Calculated properties

rev-vdW-DF2 gives Al(hfac) adsorbed on Ru(0001) (hfac: hexafluoroacetylacetonate) a shortest Al–Ru bond length between adsorbate and surface of 2.49 angstrom, a shortest O–Ru bond length between adsorbate and surface of 2.15 angstrom, a shortest C–Ru bond length between adsorbate and surface of 2.17 angstrom, a longest intra-adsorbate Al-O bond length of 1.84 angstrom, a longest intra-adsorbate O-C bond length of 1.43 angstrom and a maximum C-C bond length within the adsorbate of 1.52 angstrom.

rev-vdW-DF2 gives Al(CH3CH(CH2)CH3)2(Me-amd) adsorbed on Al-terminated RuAl(100) (Me-amd: N,N'-dimethylacetamidinate) a shortest Al–Ru bond length between adsorbate and surface of 2.62 angstrom, a shortest bond from adsorbate Al to surface Al of 2.64 angstrom, a shortest C–Al bond length between adsorbate and surface of 2.46 angstrom, a shortest N–Al bond length between adsorbate and surface of 2.00 angstrom, a longest intra-adsorbate Al-C bond length of 2.12 angstrom and a maximum C-C bond length within the adsorbate of 1.55 angstrom.